Computed values

Ag2VPO6 in C2/m (+2% biaxial strain in the (010) plane) was studied in DD-r2SCANH, where its calculated band gap equals 4.08 eV. Within r2SCAN, CaSe$_2$ in #15 (on the lattice of SrSe2) is found to have a calculated lowest direct band-gap energy E$_{dir}$ of 0.840 eV. Sc$_3$CoNiPt in #139 was studied in PBEsol+SOC, where its mean density of states in a window of roughly ±0.4 eV centred on E$_F$ equals 0.634 states/eV per atom, its largest atomic spin magnetic moment equals 0.556 Bohr magnetons and its max. abs. orbital moment on a single atom equals 0.035 Bohr magnetons. Within PBEsol+D3, LiH$_3$SO in #12 is found to have a ΔH$_f$ of -0.97 eV atom⁻¹. Zn$_3$S$_2$Te in #119 was studied in r2SCAN, where its length of lattice vector a equals 4.001 angstrom, its unit-cell edge length c equals 16.74 angstrom, its volumetric mass density equals 4.808 g/cc and its mean nearest-neighbor separation equals 2.406 angstrom. W$_3$S$_8$O in #65 was studied in HSE06, where its bulk modulus K equals 88 GPa. In$_2$SbAs in #115 was studied in r2SCAN, where its ΔH$_f$ equals -0.29 eV atom⁻¹. Within r2SCAN, Ga5Al3P8 in R3m (remark: without LO-TO splitting) is found to have an ω$_{max}$(Γ) of 474 cm⁻¹. MgBePN$_3$ in #8 was studied in PBEsol, where its directional harmonic mean hole mass ⟨1/m$_h$*⟩⁻¹ equals 1.224 m0, its VRH shear modulus G equals 93.77 GPa, its E$_{VRH}$ equals 238.8 GPa, its highest Gamma-point phonon wavenumber of the calculated cell equals 1074 cm⁻¹, its mixing energy relative to Mg$_2$PN$_3$ and Be$_2$PN$_3$ in the Cmc21 structure equals 117.9 meV per atom and its ν$_H$ equals 0.273. Within WC, PdTe5 in P2/m (+5.4% shear strain between [100] and [010]) is found to have a mean density of states in a window of roughly ±0.2 eV centred on E$_F$ of 0.422 states/eV per atom, a strain-induced change in total energy of 9.095 meV per atom and a shearing stress (τ) of 1.948 GPa. Within HSE06, Mg2YSi2 in P4/mmm (-0.8% biaxial strain in the (001) plane) is found to have a mean density of states in a window of roughly ±0.2 eV centred on E$_F$ of 0.258 states/eV per atom, a strain-induced change in total energy of 1.547 meV per atom and an average in-plane normal stress (+ tensile, − compressive) of -1.486 GPa. Within HSE06, ordered ReS0.5Se0.5Te in R3m is found to have a magnetic moment per atom of 0.33 μB per atom.